{"formula": "bare Ru(0001)", "case": "dichlorobis(cyclopentadienyl)hafnium adsorbed on a full inhibitor layer of acetylacetone (enol) (bound by Hacac → C5H7O2* + ½ H2; 2.5 per nm²), less one molecule per cell,, 1.57 nm² cell", "xc": "optB88-vdW//r²SCAN+rVV10", "remark": "not checked against measurements", "molecular adsorption energy (negative if bound) [eV]": -1.13}
{"formula": "amorphous Al2O3 with 7.2 OH per nm²", "case": "Mo(C6H6)2 adsorbed on a full inhibitor layer of aniline (bound by aniline + OH* → C6H6N* + H2O; 4.5 per nm²), less one molecule per cell,, 1.11 nm² cell", "xc": "rev-vdW-DF2//r²SCAN+rVV10", "remark": "not checked against measurements; a structure isn't fully relaxed; one patch of a glass that a learned potential made; the slab has a lower form", "molecular adsorption energy (negative if bound) [eV]": -0.57}
{"formula": "a-HfO₂ (6.7 OH/nm²)", "case": "bis(ethylcyclopentadienyl)ruthenium adsorbed on a full inhibitor layer of acetylacetone (enol) (bound by Hacac + OH* → C5H7O2* + H2O; 3.3 per nm²), 1.19 nm² cell", "xc": "ωB97M-V//r²SCAN+rVV10", "remark": "not checked against measurements; crowded by its periodic images; one patch of a glass that a learned potential made", "molecular adsorption energy (negative if bound) [eV]": -0.95}
{"formula": "bare Mo(110)", "case": "tricarbonyl(trimethylenemethane)ruthenium adsorbed, 1.12 nm² cell", "xc": "optB88-vdW//r²SCAN+rVV10", "remark": "not checked against measurements; the adsorbed molecule has a nearly broken bond", "molecular adsorption energy (negative if bound) [eV]": -4.86}
{"formula": "amorphous Si3N4 with 4.3 NH2 and 4.3 NH per nm²", "case": "(3-aminopropyl)triethoxysilane adsorbed, 1.16 nm² cell", "xc": "ωB97M-V//r²SCAN+rVV10", "remark": "not checked against measurements; crowded by its periodic images; one patch of a glass that a learned potential made; the slab has a lower form", "molecular adsorption energy (negative if bound) [eV]": -1.42}
{"formula": "a-SiO₂ (4.1 OH/nm²)", "case": "MoO2Cl2 adsorbed on a full inhibitor layer of butyl(dimethylamino)dimethylsilane (bound by SiMe2(nBu)(NMe2) + H* → SiC6H15* + C2H7N; 2.1 per nm²), 1.45 nm² cell", "xc": "rev-vdW-DF2//r²SCAN+rVV10", "remark": "not checked against measurements; one patch of a glass that a learned potential made; the slab has a lower form", "molecular adsorption energy (negative if bound) [eV]": -0.46}
{"formula": "hydroxylated monoclinic ZrO₂(1̄11) facet bearing 4.5 bridging OH groups per square nanometer", "case": "tetrakis(dimethylamido)hafnium adsorbed on a full inhibitor layer of acetylacetone (enol) (bound by Hacac + OH* → C5H7O2* + H2O; 3.0 per nm²), 1.33 nm² cell", "xc": "optB88-vdW//r²SCAN+rVV10", "remark": "not checked against measurements", "molecular adsorption energy (negative if bound) [eV]": -0.79}
{"formula": "bare Cu(111)", "case": "2,2,6,6-tetramethyl-3,5-heptanedione (enol) adsorbed, 1.48 nm² cell", "xc": "r²SCAN+rVV10", "molecular adsorption energy (negative if bound) [eV]": -1.01}
{"formula": "clean tungsten (110) surface", "case": "HfCl4 adsorbed on a full inhibitor layer of hexanethiol (bound by HexSH → C6H13S* + ½ H2; 6.1 per nm²), less one molecule per cell,, 1.48 nm² cell", "xc": "rev-vdW-DF2//r²SCAN+rVV10", "remark": "not checked against measurements; the reference layer relaxed to a lower form", "molecular adsorption energy (negative if bound) [eV]": -0.44}
{"formula": "clean TiN(100) surface", "case": "MoO2Br2 adsorbed on a full inhibitor layer of acetylacetone (enol) (bound by Hacac → C5H7O2* + ½ H2; 3.4 per nm²), 1.78 nm² cell", "xc": "rev-vdW-DF2//r²SCAN+rVV10", "remark": "not checked against measurements; its electronic state is in doubt; the adsorbed precursor is ionized, so this holds only at about one per cell", "molecular adsorption energy (negative if bound) [eV]": -0.92}
{"formula": "a-TiO₂ (4.1 OH/nm²)", "case": "bis(ethylcyclopentadienyl)ruthenium adsorbed, 1.46 nm² cell", "xc": "HSE06-D3(BJ)//r²SCAN+rVV10", "remark": "not checked against measurements; one patch of a glass that a learned potential made", "molecular adsorption energy (negative if bound) [eV]": -1.48}